DFT results

SnTcBr6 (space group C2/m) by r2SCAN+rVV10 -> hole density of states mass 2.2 m_e, effective density of valence states at 300 K 8.1e+19 per cm³, distance to the next valence band of its spin 0.62 eV